Simulation summary

crystal, symmetry, method, mean distance from Sr to its 12 nearest neighbours [Å]
SrVO3, R-3m, DFT (r2SCAN), 2.707